Calculated properties

With DFT (LDA), we obtain for YScGaN3 [No. 156] a minimum optical phonon frequency ω_min at the Γ point (imaginary modes negative) of 99.03 cm-1 and a ⟨ε∞⟩ of 9.838.
With PET-MAD-S 1.6 (machine-learned potential), we obtain for Hg2PBr [No. 160] a minimum optical phonon frequency ω_min at the Γ point (imaginary modes negative) of 17.02 cm-1.
With RPBE, we obtain for half-Heusler HfNiSi (+0.75% uniaxial strain parallel to [001]) a minimum optical phonon frequency ω_min at the Γ point (imaginary modes negative) of 228.5 cm-1.
With DFT-PBE, we obtain for ScCu2PS2 [I4/mmm] a minimum optical phonon frequency ω_min at the Γ point (imaginary modes negative) of 41.54 cm-1.
With SevenNet-0 (machine-learned potential), we obtain for W2TaN3 [No. 187] a minimum optical phonon frequency ω_min at the Γ point (imaginary modes negative) of 27.20 cm-1.
Calculations on a sheet of HfSeTe with DFT (LDA) yield a minimum optical phonon frequency ω_min at the Γ point (imaginary modes negative) of 94.21 cm-1.
Calculations on Fe2Co3Ag3 [Pmmm] with EAM (force field) yield a minimum optical phonon frequency ω_min at the Γ point (imaginary modes negative) of 99.20 cm-1.
Calculations on B20 cobalt monogermanide (P = 5 GPa) with DFT (r2SCAN) yield a minimum optical phonon frequency ω_min at the Γ point (imaginary modes negative) of 151.6 cm-1.
With PET-OMAD-S (machine-learned potential), we obtain for Nb3AsP2 [Cm] (Cm order with 50% unlike pairs) a minimum optical phonon frequency ω_min at the Γ point (imaginary modes negative) of 111.4 cm-1.
Calculations on Sr2Cu5Cd5 [No. 187] with SevenNet-l3i5 (machine-learned potential) yield a minimum optical phonon frequency ω_min at the Γ point (imaginary modes negative) of 34.56 cm-1.
With PET-OMat-S (machine-learned potential), we obtain for ordered Ge0.5Si0.5O2 [No. 65] (+2% uniaxial strain parallel to [001]) a minimum optical phonon frequency ω_min at the Γ point (imaginary modes negative) of 171.2 cm-1.
With GFN1-xTB (tight binding), we obtain for hexagonal close-packed titanium (+1.8% shear, axes [0001] and [1-100]) a minimum optical phonon frequency ω_min at the Γ point (imaginary modes negative) of 151.5 cm-1.
With DFT-PBEsol, we obtain for Ba2HfZrO6 [No. 123] (+0.75% uniaxial strain parallel to [001]) a minimum optical phonon frequency ω_min at the Γ point (imaginary modes negative) of 84.09 cm-1 and a ⟨ε∞⟩ of 4.836.
Calculations on Zr2NSe [No. 166] with SevenNet-0 (machine-learned potential) yield a minimum optical phonon frequency ω_min at the Γ point (imaginary modes negative) of 116.0 cm-1.
With PET-OMat-S (machine-learned potential), we obtain for L21 TiCo2Sn a minimum optical phonon frequency ω_min at the Γ point (imaginary modes negative) of 192.8 cm-1.
Calculations on TiNbRu2 [No. 123] (-2.25% axial strain along [110] at fixed cross-section) with DFT (r2SCAN) yield a minimum optical phonon frequency ω_min at the Γ point (imaginary modes negative) of 144.0 cm-1.